Crystal; Symmetry; System; Method; Remark; Result
rhombohedral YOF; R-3m; Si on F's site; r2SCAN with HSE06 band edges; "a charge may not be stable; the host's gap may be too narrow"; "trap level Et − Ev (1-/2-) 5.37 eV; trap depth Ec − Et (1-/2-) 1.27 eV"
monoclinic gallium sesquioxide; -; nitrogen interstitial defect; DD-RSH-CAM; "a lower state may be missing; the host's gap may be too wide; this method missed its lab check"; "trap level Et − Ev (3+/1+) 2.72 eV; trap depth Ec − Et (3+/1+) 3.03 eV; trap level Et − Ev (1+/0) 3.31 eV; donor ionization energy (1+/0) 2.45 eV"
rutile titanium(IV) oxide; -; copper-on-titanium substitution; DD-RSH-CAM; "less sure for a partly filled d or f shell; this method missed its lab check"; "trap level Et − Ev (1-/2-) 1.01 eV; trap depth Ec − Et (1-/2-) 3.06 eV"
IGZO; No. 160; gold-on-zinc substitution; G₀W₀@r2SCAN + r2SCAN relaxation energies; "spin-orbit coupling matters here, and is left out; less sure for a partly filled d or f shell; the host's gap may be too narrow; not converged with the cell's size; not checked against measurements"; "trap level Et − Ev (2+/1+) 0.52 eV; trap level Et − Ev (1+/0) 2.24 eV; acceptor ionization energy (0/1-) 2.55 eV"
wurtzite zinc monoxide; No. 186; iridium-on-zinc substitution; r2SCAN with HSE06 band edges; "spin-orbit coupling matters here, and is left out; less sure for a partly filled d or f shell; the host's gap may be too narrow"; "trap level Et − Ev (2+/1+) 1.75 eV; trap depth Ec − Et (2+/1+) 0.80 eV; trap level Et − Ev (1+/0) 1.99 eV; donor ionization energy (1+/0) 0.55 eV"
hafnium zirconate; No. 2; hydrogen interstitial defect, ordered alloy; HSE06; "a lower state may be missing; the host's gap may be too narrow"; "trap level Et − Ev (1+/1-) 4.06 eV; trap depth Ec − Et (1+/1-) 1.39 eV"
ZrSiO4; I41/amd; F on O's site next to interstitial H, in its lowest form at each charge; r2SCAN; not checked against measurements; "acceptor ionization energy (0/1-) 5.18 eV; d(ET − EV)/dp, 0/-1 level 22 meV/GPa; d(EC − ET)/dp, 0/-1 level 6 meV/GPa"
wurtzite gallium mononitride; -; germanium-on-gallium substitution adjacent to a hydrogen interstitial defect, most stable geometry for each charge state; DD-r2SCAN; "the pair may not be bound; not checked against measurements"; "trap level Et − Ev (2+/0) 2.45 eV; d(ET − EV)/dp, +2/0 level -15 meV/GPa; d(EC − ET)/dp, +2/0 level 52 meV/GPa"